- SrLaAuGe(110) surface (#216), 5.3 Å film: HISS+SOC electron affinity 2.5 eV
- NaCaP(110) surface (#216), 4.7 Å film: TASK ionization energy 3.4 eV
- V4GaC3 (P63/mmc): v2-sregTM density of states within about 0.4 eV of the Fermi level 0.424 states/eV per atom
- NbIr(100) surface (#51), 13.7 Å film: r2SCAN density of states within about 0.2 eV of the Fermi level 0.594 states/eV per atom
- Sc$_6$In$_2$N(111) surface (#225), 20.6 Å film: r2SCAN+SOC density of states within about 0.2 eV of the Fermi level 1.010 states/eV per atom
- Ba$_5$Cr$_5$O$_{14}$ (#164), tungsten replacing chromium (WCr) (site 3 of 3), 1 in 5: r2SCAN (remark: not the ground state) net spin moment of the cell 10 μB, largest spin moment on one atom 2.532 μB
- CsTiSeS$_2$(100) surface (#2), 5.4 Å film: HSE06 electron affinity 3.2 eV
- Nb$_4$MnRuIr$_6$ (#12): HSE06 net moment 0.2 μB/atom
- MoVSe$_4$ (#6): PBEsol+DMFT largest lasting moment of a d shell in the paramagnet 0.365 μB, largest instantaneous moment of a d shell 1.845 μB, mass enhancement of the quasiparticles 1.282
- TaW$_4$S$_9$Te (#160), neutral missing tungsten atom (VW) (site 1 of 4), 45-atom cell, from the pure elements: rVV10 defect formation energy 4.8 eV
- CdHg$_4$Te$_5$ (#82), neutral interstitial tellurium (Te$_{\mathrm{i}}$), 30-atom cell, from the pure elements: HSE06 (remark: doubtful: it includes the strain energy of another functional's geometry) defect formation energy 1.6 eV
- CaZn (#221): r2SCAN+rVV10 volume 24 Å³/atom